DFT results

The (001) face of FePdSb$_4$ (P2$_1$/c) (12.8 Å thick) was studied in TASK, where its calculated band gap equals 0.0 eV.

Within LDA, Pd$_2$Au$_2$Ag$_3$ (C2/m) is found to have a calculated band gap of 0.0 eV.